crystal & case & method & remark & reverse barrier (from the adsorbed products) [eV] & overall barrier (largest rise from any state to a later one, desorption included) [eV] \\
\hline
dimer-reconstructed Ge(100)-(2×1) surface with each dimer atom capped by one Br & etch step (*Ge)GeBr3 + F(g) → *Ge• + GeBr3F(g) (F• breaking the last Ge-Ge back bond; once the site has reacted with 2 Br2), 1.28 nm² surface cell & RPBE//r²SCAN+rVV10 & r2SCAN+rVV10 missed its lab check on barriers; includes the strain of a crowded layer; other bonds change too; semilocal DFT tends to lower or remove radicals' barriers & 6.07 & 0.08 \\